compound; space group; system; theory; result
PdSn3; Cmce; +1% biaxial strain in the (100) plane; DFT-r2SCAN; "maximum first-shell Pd–neighbour separation r_max 2.945 angstrom; relative change in the (100) interplanar spacing -0.841 %"
K4NiPdS4; C2/m; -1.2% biaxial strain in the (001) plane; DFT-HSE06; "maximum first-shell Pd–neighbour separation r_max 2.367 angstrom; relative change in the (001) interplanar spacing 0.853 %"